Compound & Space group & Method & Remark & Result \\
\hline
tetragonal Li$_{5}$InTe$_{4}$ & I$\bar{4}$ & HSEsol & - & calculated min. direct gap 2.75 eV; density 3.91 g/cc; energy relative to competing phases 78 meV/atom \\
NaGdSiS4 & P212121 & r²SCAN & - & calculated min. direct gap 3.05 eV \\
hexagonal LiLuO$_{2}$ & P6$_{3}$mc & HSE & - & calculated min. direct gap 5.91 eV; density 7.13 g/cc; energy relative to competing phases 52 meV/atom \\
orthorhombic Co(OH)F & - & r2SCAN+U+rVV10 & - & calculated min. direct gap 3.65 eV \\
tetragonal BeAl$_{2}$Se$_{4}$ & I$\bar{4}$ & HSE & - & calculated min. direct gap 3.28 eV \\
triclinic C$_{4}$H$_{2}$S$_{4}$ & P1 & HSE & - & calculated min. direct gap 1.34 eV \\
monoclinic Pd$_{2}$SeSCl$_{2}$ & Cm & HSE & - & calculated min. direct gap 2.06 eV \\
orthorhombic KY$_{2}$CuS$_{4}$ & Cmcm & HSE & - & calculated min. direct gap 2.14 eV; density 3.71 g/cc; energy relative to competing phases -15 meV/atom \\
tetragonal Sr$_{7}$Ti$_{2}$O$_{11}$ & I4/mmm & r²SCAN & - & calculated min. direct gap 2.50 eV \\
ε-VO(PO$_{4}$) & Cc & r2SCAN+U & - & calculated min. direct gap 2.14 eV \\
rhombohedral K$_{2}$BiRuO$_{6}$ & R$\bar{3}$ & r²SCAN & - & calculated min. direct gap 0.87 eV \\
orthorhombic Tl$_{3}$PbInTe$_{3}$ & Fmm2 & HSE & - & calculated min. direct gap 0.06 eV \\
BaZrF6 & Cmme & HSE & - & calculated min. direct gap 8.76 eV \\
Br6 In2 Th1 & C2/c & HSE & - & calculated min. direct gap 3.60 eV \\
Tb3HO4 & P-6m2 & HSE & 4f levels left out & calculated min. direct gap 4.82 eV \\
orthorhombic CsYbBr$_{3}$ & Pnma & HSE & - & calculated min. direct gap 3.08 eV \\